Calculated properties

W(110) (clean surface), reaction PC4H11O3* → PC4H10O2* + HO* at a full inhibitor layer of butylphosphonic acid (bound by BuPO3H2 → PC4H10O3* + ½ H2; 5.4 per nm²), 1.48 nm² cell by r2SCAN+rVV10 (remark: an unconfirmed saddle; other bonds change too) -> Bader net atomic charge of the reacting W at the saddle point 0.34 e, Bader net atomic charge of the reacting P at the saddle point 2.27 e, Bader net atomic charge of the reacting O at the saddle point -1.19 e
amorphous WO3 with 4.1 OH/nm² (model of the native oxide on W), reaction HfCp2Me2 → Hf(C5H5)2Me* + Me* (HfCp2Me2 = bis(cyclopentadienyl)dimethylhafnium), 1.46 nm² cell by r2SCAN+rVV10 (remark: one patch of a glass that a learned potential made) -> Bader net atomic charge of the reacting W at the saddle point 3.01 e, Bader net atomic charge of the reacting O at the saddle point -1.00 e, Bader net atomic charge of the reacting Hf at the saddle point 2.21 e, Bader net atomic charge of the reacting C at the saddle point -0.48 e